{"formula": "V₃GaC₂", "sg": "P6₃/mmc, hexagonal", "xc": "PET-OMat-S (machine-learned potential)", "energy of formation [eV per atom]": -0.55}
{"formula": "B8 BaO", "case": "(101̄0) biaxial strain, ε = -2%", "xc": "r²SCAN+D4", "remark": "doubtful", "hole mass (harmonic mean over directions) [m_e]": 0.960}
{"formula": "Bi₂CuAgO₄", "sg": "P6̄m2, hexagonal", "xc": "LDA", "mean electron mass [electron masses]": 0.40}
{"formula": "ordered Ba₀.₅Sr₀.₅AuSCl", "sg": "P4mm, tetragonal", "xc": "r²SCAN", "volume [Å³ per atom]": 24.5}
{"formula": "Sc2AgGa2", "sg": "P4/mbm", "xc": "HISS", "bulk modulus [GPa]": 89}
{"formula": "InBN₂", "sg": "R3m, rhombohedral", "xc": "SCAN", "mean electron mass [electron masses]": 0.18}
{"formula": "Mg₄Pd₃In", "sg": "P4/mmm, tetragonal", "case": "[001] axis strained uniaxially by -2.4%", "xc": "HLE17", "density of states within about 0.2 eV of the Fermi level [states/eV per atom]": 0.324}
{"formula": "TiWCo₅CuAl₄", "sg": "Pmmm, orthorhombic", "xc": "PBEsol+DMFT", "largest lasting moment of a d shell in the paramagnet [μB]": 0.332, "largest instantaneous moment of a d shell [μB]": 1.587, "mass enhancement of the quasiparticles": 1.452}
{"formula": "B₄P₃As", "sg": "R3m, rhombohedral", "xc": "DD-RSH-CAM", "theoretical smallest direct gap [eV]": 3.733}
{"formula": "YNiSb", "sg": "F-43m", "case": "+1.6% biaxial strain in the (001) plane, other dimensions held", "xc": "LDA", "energy relative to the unstrained cell [meV/atom]": 8.241, "mean in-plane stress, positive in tension [GPa]": 4.039}
{"formula": "C₄H₁₂Ge", "sg": "Pnma, orthorhombic", "case": "lattice parameters set to C₄H₁₂Si values", "xc": "HSE06+D3(BJ)", "theoretical smallest direct gap [eV]": 6.915, "hole mass (harmonic mean over directions) [m_e]": 2.194}
{"formula": "Sn₃TeSe₅", "sg": "R3, rhombohedral", "xc": "LAK", "remark": "doubtful: it includes the strain energy of another functional's geometry", "energy of formation [eV per atom]": -0.27}
{"formula": "Ir₃CuAl₄", "sg": "I4/mmm, tetragonal", "case": "I4/mmm-type order, 50% pairs of dissimilar atoms", "xc": "HSE", "remark": "doubtful: it includes the strain energy of another functional's geometry", "energy relative to the P4/mmm order [meV/atom]": 1.829}
{"formula": "MgTe", "sg": "Fm-3m", "case": "+0.5% uniaxial strain along [001]", "xc": "HSE06+BSE", "reflectance at 589 nm [%]": 29.98, "refractive index at 589 nm": 3.420}
{"formula": "KLiZn3O4", "sg": "Cm", "xc": "r²SCANh", "theoretical smallest direct gap [eV]": 3.032}
{"formula": "MgTiRh4Zn2", "sg": "P4/mmm", "case": "+2.4% shear strain between [100] and [001]", "xc": "GGA-PBEsol", "density of states within about 0.2 eV of the Fermi level [states/eV per atom]": 0.379, "energy relative to the unstrained cell [meV/atom]": 2.552, "shear stress [GPa]": 2.474}
{"formula": "perovskite BiInO₃", "sg": "Pna2₁, orthorhombic", "case": "(100) biaxial strain, ε = +2.25%", "xc": "HSE", "theoretical band gap [eV]": 4.15}
{"formula": "NaPbRhH₆", "sg": "F4̄3m, cubic", "xc": "SCAN", "mean electron mass [electron masses]": 0.48}
{"formula": "rhombohedral Sb₂Te₃", "case": "under +2.4% shear between [112̄0] and [11̄00]", "xc": "evGW0@r²SCAN", "theoretical smallest direct gap [eV]": 0.285}
{"formula": "pyrite-type SiN₂", "case": "[001] axis strained uniaxially by +1.2%", "xc": "HSE", "remark": "doubtful", "hole mass (harmonic mean over directions) [m_e]": 0.666}
{"formula": "HfZr₂Se₆", "sg": "P3̄1c, trigonal", "case": "(0001) biaxial strain, ε = +1%", "xc": "HLE17", "hole mass (harmonic mean over directions) [m_e]": 0.652}
{"formula": "LuCu₂Si", "sg": "Cmcm, orthorhombic", "case": "(100) biaxial strain, ε = +2%", "xc": "r²SCAN", "theoretical band gap [eV]": 0.00}
{"formula": "Sr2TiIrO6", "sg": "C2/m", "case": "on the lattice of Sr2HfIrO6", "xc": "r²SCAN+D3(BJ)", "density of states within about 0.2 eV of the Fermi level [states/eV per atom]": 0.468}
{"formula": "Nb2PtLi3", "sg": "Pmm2", "case": "on the lattice of Nb2PtPd3", "xc": "vdW-DF-cx", "density of states within about 0.2 eV of the Fermi level [states/eV per atom]": 0.674}